Calculated properties

According to HSE06 hybrid DFT, a neutral missing aluminum atom (V(Al)) (14-fold site) in tetragonal Al3 Ni1 Rh2 (space group P4/mmm, #123) (cell size N_atoms = 24) has an average DOS within approximately ±0.4 eV of the Fermi level of 0.217 states/eV per atom.
According to r2SCAN meta-GGA, a neutral missing rhodium atom (V(Rh)) in tetragonal La1 Rh1 Si3 (space group I4mm, #107) (cell size N_atoms = 25) has an average DOS within approximately ±0.4 eV of the Fermi level of 0.335 states/eV per atom.
According to r2SCAN+SOC, a neutral H interstitial in Ca2Pt7CuP3 (space group I-4m2) (26-atom cell) has an average DOS within approximately ±0.4 eV of the Fermi level of 0.421 states/eV per atom.
At the AM05 level, neutral strontium on the lanthanum site (Sr(La)) (site 2 of 3) in tetragonal Au4 La3 Sr1 (space group P4/mmm, #123) (cell size N_atoms = 32) shows an average DOS within approximately ±0.4 eV of the Fermi level of 0.788 states/eV per atom.